the gas-phase dissociative ionization e⁻ + GeMe2I → GeMeI + CH3⁺ + 2 e⁻ was studied in ωB97M-V//ωB97X-D3(BJ) (remark: not checked against measurements), where its Eth (thermochemical, 0 K) equals 11.45 eV.
Within r2SCAN, H_i in a-Ga-Zn-O (Ga:Zn = 1:1) (162-atom sample no. 6, Fermi level at the conduction band minimum, against ½H2) (remark: a learned potential made the glass; the activation energy is too high, to judge by measurements) is found to have a formation plus migration energy for long-range diffusion, from the lowest-energy site, charge state +1 of 0.63 eV.
Mo(CO)6 adsorbed on a full inhibitor layer of butylphosphonic acid (bound by BuPO3H2 → PC4H10O3* + ½ H2; 5.9 per nm²), less one molecule per cell, on pristine Mo(110) (1.54 nm² cell) was studied in rev-vdW-DF2//r2SCAN+rVV10 (remark: not checked against measurements; the reference layer relaxed to a lower form), where its energy of molecular adsorption, with negative values meaning bound equals -0.35 eV.
Within r2SCAN with a full core hole, an O atom (neighbours Zn at 1.84 Å (which has 3 O), Zn at 1.92 Å (4 O), Zn at 2.01 Å (4 O), Zn at 2.12 Å (5 O); 2.83 Å from the defect) at an O vacancy (charge +2; the missing O was bonded to 2 In and 1 Zn; nearest metals In at 2.3 Å, Zn at 2.3 Å, In at 2.7 Å, Zn at 2.8 Å and Zn at 2.9 Å) in a-InZnO (In:Zn = 1:3) (1 eV broadening, energy scale calibrated to ZnO's measured peak) (remark: such values missed their lab check; a learned potential made the glass) is found to have an E_onset (O K-edge, σ = 0.25 Mb) of 531.68 eV, a normalized first moment of the O K-edge XAS spectrum over 528–548 eV of 538.67 eV, a X-ray absorption peak energy Ep (O K edge, 1st of 4 peaks) of 534.7 eV, a hν at the 2nd of 4 O K-edge absorption maxima of 537.0 eV, an oxygen K-edge NEXAFS peak position (3rd peak out of 4) of 538.7 eV and an O K-edge XAS peak position (4th of 4 peaks) of 541.8 eV.